DFT results

When FePt3 (chemically disordered, Fm-3m) is measured, the magnetic anisotropy constant is 0.006 MJ/m³ (film, uniaxial Ku, disordered by ion irradiation). When unstrained FePt3 (phase not stated) is measured, the ordered moment is 3.3 μB (for Fe).
Q: What does LDA give for FePt₃ (#139) (+0.75% (001) biaxial strain)?
A: The DOS within ~0.2 eV of E_F is 1.157 states/eV per atom, the mean magnitude of the group velocity on the Fermi surface is 2.783 10⁵ m/s, the near-E_F spin polarization is -6.20 %, the largest single-site spin moment (m_max) is 2.998 μ_B, the magnetocrystalline anisotropy energy (positive for an easy axis) is -0.275 meV/atom and the MCA energy density (+ easy axis, − easy plane) is -3.127 MJ/m³.

Q: What does r2SCAN give for Sc4CSeS2 (Cmme)?
A: The calculated band gap is 0.0 eV.